Calculated properties

Task: estimate the r2SCAN+rVV10 result for the (1 0 1) tetragonal Bi2ZnBa surface (I4/mmm) (outermost layer a half-occupied layer of Bi, subsurface Bi and Zn).
Answer: outer atoms move out from slab middle (Bi) -0.02 Å

Q: What does r²SCAN give for the (100) surface of Er2Pd2In (P4/mbm) (ending in half a plane of In over Pd)?
A: The outer atoms move out from slab middle (In) is -0.24 Å.